Computed values

At the SevenNet-0 (machine-learned potential) level, SnAgIn2 in #164 (remark: doubtful: it relaxed to a cell whose proportions differ from the given one's by over 8%) shows an elastic stiffness coefficient c11 of 41.72 GPa, an elastic stiffness coefficient c12 of 42.01 GPa, an elastic stiffness coefficient c13 of 40.54 GPa, an elastic stiffness coefficient c33 of 55.65 GPa and an elastic stiffness coefficient c44 of -2.26 GPa.
According to DFT (PBEsol), Ni3Li2SbO8 in #166 (+1.5% (0001) biaxial strain) has a V/N of 10 A^3/atom.
At the SevenNet-l3i5 (machine-learned potential) level, SiGe in #51 (at 1.5 GPa) shows a lowest Γ-point phonon frequency excluding acoustic modes (imaginary reported as negative) of 114.8 cm⁻¹.
According to DFT (PBE), wurtzite cadmium(II) selenide has a lowest Γ-point phonon frequency excluding acoustic modes (imaginary reported as negative) of 30.69 cm⁻¹.
At the PBEsol+D3(BJ) level, CuSrSb in #194 (+3% (0001) biaxial strain) shows an electronic density of states near the Fermi level (within about 0.2 eV) of 0.032 states/eV per atom.
According to DFT (PBE), a sheet of BiSbTe3 (biaxial strain ε_∥ = -1%) has an ionization potential (IP) of 5.1 eV.
According to DFT (PBEsol), SnAlZn5Ag in #160 has an electronic density of states near the Fermi level (within about 0.2 eV) of 0.311 states/eV per atom.
According to r2SCAN+D3(BJ), wurtzite AlP in P63mc has a bulk elastic modulus of 93 GPa. Measurements on AlP (F-43m) find a bulk modulus of 95 GPa.